Simulation summary

With MS-PBEl, we obtain for Ag3Ga2(10-11) surface (R-3, No. 148) (12.0 Å thin film) (remark: doubtful: it includes the strain energy of another functional's geometry) a surface energy of 0.48 J m-2. Calculations on the (100) surface of TiB (Cmcm) (8.1 Å film) with rMS-RPBEl (remark: doubtful: it includes the strain energy of another functional's geometry) yield a surface energy of 3.25 J m-2. Calculations on InBNP(010) surface (Cm, No. 8) (4.5 Å thin film) with hybrid DFT (HSE06) (remark: doubtful: it includes the strain energy of another functional's geometry) yield a surface energy of 0.23 J m-2. Calculations on L10 PtHg(110) surface (8.4 Å thin film) with DFT-PBEsol yield a surface energy of 1.12 J m-2. Calculations on the (001) surface of Mn2Ni4Zn3 (C2/m) (7.4 Å film) with DFT-PBEsol yield a surface energy of 1.83 J m-2. Calculations on ScAu2Si(110) surface (Cmcm, No. 63) (11.1 Å thin film) with hybrid DFT (HSE06) (remark: doubtful: it includes the strain energy of another functional's geometry) yield a surface energy of 1.49 J m-2. With HISS, we obtain for Ga2PBi(110) surface (I-42d, No. 122) (10.4 Å thin film) (remark: doubtful: it includes the strain energy of another functional's geometry) a surface energy of 0.61 J m-2. With mBEEF, we obtain for LaScPd2Ga2(10-10) surface (P-3m1, No. 164) (15.4 Å thin film) (remark: doubtful: it includes the strain energy of another functional's geometry) a surface energy of 1.50 J m-2. Calculations on Ti3TaNb(110) surface (C2/m, No. 12) (9.6 Å thin film) with BEEF-vdW (remark: doubtful: it includes the strain energy of another functional's geometry) yield a surface energy of 2.15 J m-2. With DFT (LDA), we obtain for Cd2SeTe(100) surface (Pmn21, No. 31) (8.9 Å thin film) (remark: doubtful: it includes the strain energy of another functional's geometry) a surface energy of 0.36 J m-2. With HISS, we obtain for Ti2RuB2(100) surface (P4/mbm, No. 127) (5.8 Å thin film) (remark: doubtful: it includes the strain energy of another functional's geometry) a surface energy of 4.15 J m-2. With WC, we obtain for Sc2IrPt(110) surface (P4/mmm, No. 123) (9.1 Å thin film) (remark: doubtful: it includes the strain energy of another functional's geometry) a surface energy of 1.60 J m-2. Calculations on the (100) surface of FePt2Ni (I-4m2) (5.6 Å film) with DFT (r2SCAN) yield a surface energy of 2.25 J m-2. With hybrid DFT (HSE06), we obtain for NbSn2(100) surface (I4/mmm, No. 139) (9.1 Å thin film) (remark: doubtful: it includes the strain energy of another functional's geometry) a surface energy of 1.68 J m-2. With DFT (r2SCAN), we obtain for the (110) surface of MgHfIr2 (Fm-3m) (8.9 Å film) a surface energy of 2.26 J m-2. Calculations on wolframite-type zinc molybdenum oxide(001) surface (7.3 Å thin film) with hybrid DFT (HSE06) yield a surface energy of 0.82 J m-2. With DFT-PBEsol, we obtain for TiNb2Si6(001) surface (C222, No. 21) (13.1 Å thin film) a surface energy of 2.48 J m-2. Calculations on MgHg3S3Se(11-20) surface (R3m, No. 160) (4.2 Å thin film) with DFT-PBEsol yield a surface energy of 0.25 J m-2. Calculations on Y4InSnC2(11-20) surface (P-6m2, No. 187) (3.6 Å thin film) with vdW-DF2 (remark: doubtful: it includes the strain energy of another functional's geometry) yield a surface energy of 0.95 J m-2. With DFT (r2SCAN), we obtain for TiRh3(10-11) surface (P63/mmc, No. 194) (9.5 Å thin film) a surface energy of 2.58 J m-2. With r2SCAN+D3(BJ), we obtain for Cu11Al(10-10) surface (P-62m, No. 189) (3.8 Å thin film) a surface energy of 2.27 J m-2. Calculations on Ag3Al4(10-11) surface (R-3m, No. 166) (7.6 Å thin film) with EAM (force field) yield a surface energy of 1.05 J m-2. With DFT (r2SCAN), we obtain for the (11-20) surface of CoAg3Cu2 (P3m1) (5.4 Å film) a surface energy of 1.19 J m-2. With DFT (LDA), we obtain for Ta5Rh4Pt(110) surface (P4/mmm, No. 123) (6.0 Å thin film) (remark: doubtful: it includes the strain energy of another functional's geometry) a surface energy of 3.23 J m-2.